Computed values

Calculations on BeO (wurtzite), Zn content 4.17% of cation sites (zero pressure, single Be<sub>46</sub>Zn<sub>2</sub>O<sub>48</sub> SQS realization, uniform (no nucleation or domain walls) switching through the layered hexagonal structure) with DFT (PBEsol) yield a switched charge density along c divided by two (P<sub>s</sub>) of 121.8 μC cm⁻².

Calculations on wurtzite AlN with O on 6.25% of the anion sites and compensating vacancies on 2.08% of the cation sites ((0001) film at -2% biaxial strain, Al47N45O3 cell, uniform polarization reversal through the layered hexagonal structure) with DFT (PBEsol) yield a switched charge density along c divided by two (P<sub>s</sub>) of 139.5 μC cm⁻².

Calculations on BeO in the B4 (wurtzite) structure (stress-free, uniform polarization reversal through the layered hexagonal structure) with DFT (LDA) yield a switched charge density along c divided by two (P<sub>s</sub>) of 126.5 μC cm⁻².

Calculations on wurtzite ZnS with Mg on 50% of the cation sites (stress-free, one quasi-random Zn24Mg24S48 cell, uniform polarization reversal through the layered hexagonal structure) with r²SCAN+rVV10 yield a switched charge density along c divided by two (P<sub>s</sub>) of 59.5 μC cm⁻², an average anion displacement during polarization switching, measured against the cations of 1.562 Å and an effective charge of an anion over its travel of -1.99 e.

Calculations on polar orthorhombic (Pca21) Hf0.5Zr0.5O2 with La on 6.25% of the cation sites, compensating vacancies on 1.56% of the O sites and uncompensated vacancies on 3.12% of the O sites (stress-free, one quasi-random Hf15Zr15La2O61 cell, uniform polarization reversal with the polar and spacer layers swapping roles) with r²SCAN+rVV10 (remark: not checked against measurements; an electronic state is unsure) yield a switched charge density along c divided by two (P<sub>s</sub>) of 47.1 μC cm⁻².

Calculations on AlN (wurtzite), Y content 8.33% of cation sites ((0001) film with ε<sub>xx</sub> = ε<sub>yy</sub> = +2% in the film plane, one Al<sub>44</sub>Y<sub>4</sub>N<sub>48</sub> SQS supercell, all dipoles reversed together via the layered hexagonal structure) with DFT (r2SCAN) yield a switched charge density along c divided by two (P<sub>s</sub>) of 117.0 μC cm⁻².

Calculations on AlN (wurtzite), Y content 33.3% of cation sites ((0001) film with ε<sub>xx</sub> = ε<sub>yy</sub> = -1% in the film plane, one Al<sub>32</sub>Y<sub>16</sub>N<sub>48</sub> SQS supercell, all dipoles reversed together via the layered hexagonal structure) with DFT (PBEsol) yield a switched charge density along c divided by two (P<sub>s</sub>) of 110.5 μC cm⁻².